Computed values

formula; space group; case; expt.; method; remark; result
MgTe (magnesium telluride); F-43m; -; band gap 3.4 eV (zincblende, direct, low temperature); HSE06; -; calculated band gap 3.25 eV
BaO4IBr; Aea2; -; -; GGA-PBEsol; doubtful: the cell and its end members may not have kept one structure; energy of mixing from BaO4Br2 and BaO4I2 in the Ccce structure 1.792 meV/atom
TiSi3C4; Amm2; -; -; GGA-PBEsol; without LO-TO splitting; highest zone-center phonon 806 cm⁻¹
In6NP4As; P3m1; -; -; rev-vdW-DF2; -; formation energy -0.07 eV per atom
Ag3AsSe4; P-43m; -2.4% biaxial strain in the (111) plane; -; HISS; -; volume 25.8 Å³ per atom
In4AlP4As; Imm2; -; -; r²SCAN; -; hole mass (harmonic mean over directions) 0.196 m_e
Zn4MgO5; I-4; -; -; LDA; -; "hole mass (harmonic mean over directions) 0.612 m_e; shear modulus (Hill average) 34.57 GPa; Young's modulus (Hill average) 96.69 GPa; elastic constant C11 194.7 GPa; elastic constant C12 132.6 GPa"
YBaCuFeO5; P4mm; -1% uniaxial strain along [001]; -; HSE06; not the ground state; volume 12.8 Å³ per atom
NiMoGe; Imma; -; -; SOGGA; -; formation energy -0.26 eV per atom
In2S2Se; I4_1md; -; -; GGA-PBEsol; -; volume 30.5 Å³ per atom
Hg4CdMg2S7; R3m; +0.5% biaxial strain in the (0001) plane; -; HSE06; -; calculated band gap 1.09 eV
Ir2Sc3YMg4; Amm2; -2.25% biaxial strain in the (010) plane; -; PET-OMAD-S (machine-learned potential); without LO-TO splitting; highest zone-center phonon 265 cm⁻¹
AlTiMg2; P4/mmm; -; -; MACE-MPA-0 (machine-learned potential); -; "elastic constant C44 67.01 GPa; Poisson's ratio (Hill average) 0.214"
SnTiBa2O6; Fm-3m; -; -; MACE-MPA-0 (machine-learned potential); -; formation energy -2.78 eV per atom
In2Zr3Hf; P-3m1; -; -; revTPSS; doubtful: it includes the strain energy of another functional's geometry; energy of mixing from Zr2In and Hf2In in the P63/mmc structure 0.793 meV/atom
PbFCl-type lanthanum fluoride selenide; P4/nmm; -; -; r²SCAN; -; "hole mass (harmonic mean over directions) 0.500 m_e; shear modulus (Hill average) 41.81 GPa; Young's modulus (Hill average) 108.7 GPa; elastic constant C11 145.7 GPa; elastic constant C12 65.14 GPa"
AgAlB4; P6/mmm; -; -; GGA-PBEsol; doubtful: the cell is unstable against strain in DFT; "elastic constant C11 487.1 GPa; elastic constant C12 108.2 GPa; elastic constant C13 54.14 GPa; elastic constant C33 285.1 GPa; elastic constant C44 -80.12 GPa"
SnCSi6; Pmm2; -; -; PET-OMat-S (machine-learned potential); -; "longitudinal speed of sound in a polycrystal 6.821 km/s; transverse speed of sound in a polycrystal 3.898 km/s; elastic Debye temperature 485.5 K"
TaVGe4; C2/m; at 5 GPa; -; LDA; -; density of states within about 0.2 eV of the Fermi level 0.336 states/eV per atom
Pt2HfS3Se3; Cm; -; -; r2SCAN+D3(BJ)-ATM+SOC; -; hole mass (harmonic mean over directions) 0.482 m_e
A15 IrCr3; -; -; -; LDA; -; density of states within about 0.2 eV of the Fermi level 1.491 states/eV per atom
FeRh3AlGa; I4/mmm; -; -; PBEsol+DMFT; -; "largest lasting moment of a d shell in the paramagnet 2.993 μB; largest instantaneous moment of a d shell 3.115 μB"
Hf4Nb4ZnIn; Cmmm; -; -; AM05; doubtful: it includes the strain energy of another functional's geometry; formation energy -0.11 eV per atom
SiGe; Pmma; at 1 GPa; -; r²SCAN; -; "lattice constant a 3.907 Å; lattice constant b 3.912 Å; lattice constant c 5.519 Å; density 3.965 g/cm³; mean distance to the nearest neighbour 2.376 Å; shortest distance from Ge to its first shell of neighbours 2.392 Å"
ScTaO4 (scandium tantalate); P2_1/c; -; -; r²SCAN; -; formation energy -3.46 eV per atom
Zn4NiCa; P-6m2; on the lattice of CaNiCu4; -; BLYP; -; density of states within about 0.2 eV of the Fermi level 0.504 states/eV per atom
Mn3Ir; Pm-3m; -; band gap 0 eV (L12 (AuCu3 type), metallic, no gap); HSE06; -; calculated band gap 0.00 eV
NbCo2Si2; I4/mmm; on the lattice of Co2HfSi2; -; HSE06; without LO-TO splitting; highest zone-center phonon 539 cm⁻¹
VZn4PN6; Cm; -; -; MACE-MPA-0 (machine-learned potential); without LO-TO splitting; highest zone-center phonon 814 cm⁻¹
NiMg; P4/mmm; -; -; SOGGA11; -; volume 15.2 Å³ per atom
LaIrGe; P63/mmc; -; -; r²SCAN; -; "lattice constant a 4.258 Å; lattice constant c 8.604 Å; density 9.928 g/cm³; mean distance to the nearest neighbour 2.728 Å"
IrNiSb; P4/nmm; -; -; HSE06; -; density of states within about 0.2 eV of the Fermi level 0.092 states/eV per atom